Computed values

## O vacancy close to the o-HfO$_2$(100)/a-Al$_2$O$_3$ heterointerface, at a depth of 2.8 Å inside the orthorhombic HfO$_2$, measured from interface 2, with 4 Hf nearest neighbours
TASK results
remark: one site in one model; shallow levels aren't counted; a nearby site is lower; a lower state of another sort isn't counted
stable charge state (E$_F$ at VBM of orthorhombic HfO$_2$): 2 e
stable charge state with the Fermi level at the CBM of orthorhombic HfO$_2$: -2 e